Simulation summary

DFT-r2SCAN gives tin disulfide (No. 227) a lowest optical phonon at the zone centre (negative if imaginary) of 63.66 cm⁻¹.

DFT-r2SCAN gives MgZn₂Se₃ (No. 119) a volume of 23.8 Å³ per atom.

DFT-r2SCAN gives HfTi₂In₃ (No. 164) a density of states within about 0.2 eV of the Fermi level of 0.786 states/eV per atom.

DFT-HSE06 gives LaTaPO (P4/nmm) (remark: without LO-TO splitting) a highest zone-center phonon frequency of 463 cm⁻¹.

DFT (LDA) gives InMnP (No. 129) (cell parameters taken from MgMnP) a spin polarisation near the Fermi level of -40.80 %.

HISS gives TaRh₂B₄ (No. 71) a density of states within about 0.2 eV of the Fermi level of 0.164 states/eV per atom.

DFT-HSE06 gives ZrVO₄ (No. 7) (remark: without LO-TO splitting) a highest zone-center phonon frequency of 783 cm⁻¹.

DFT-PBEsol predicts that Zr₂Si₂TeSe (No. 99) (ε_biax = +2% in the (110) plane) has a lowest optical phonon at the zone centre (negative if imaginary) of 85.68 cm⁻¹.

rev-vdW-DF2 gives LaScSi (No. 129) (remark: doubtful: it includes the strain energy of another functional's geometry) a formation energy of -0.62 eV per atom.

DFT-r2SCAN predicts that Ba₂CaTe₃ (No. 164) (remark: without LO-TO splitting) has a highest zone-center phonon frequency of 186 cm⁻¹.

DFT-r2SCAN predicts that zinc selenide (No. 225) (ε_biax = +2% in the (001) plane) has a density of 6.237 g/cm³, a mean distance to the nearest neighbour of 2.614 Å, a shortest distance from Se to its first shell of neighbours of 2.614 Å, a longest distance from Se to its first shell of neighbours of 2.711 Å and a strain normal to the (001) plane of -1.653 %. In the lab, unstrained ZnSe (cubic, F-43m) shows a density of 5.262 g/cm³ (single crystal, 298 K).

DFT-r2SCAN predicts that Cd₃Sc₃As₃Se₂S (No. 8) has a mean electron effective mass of 0.23 electron masses.

DFT (LDA) gives NbNiPt (No. 15) a density of states within about 0.2 eV of the Fermi level of 0.713 states/eV per atom.

DFT-HSE06 gives BaMgOPo (No. 186) a calculated smallest direct gap of 2.534 eV.

HSE03 predicts that Hf₂N₂Te (No. 71) has a calculated band gap of 1.25 eV.

PET-MAD-S 1.6 (machine-learned potential) gives Mg₄Ag₅PdSn₂ (No. 8) a bulk modulus of 73 GPa.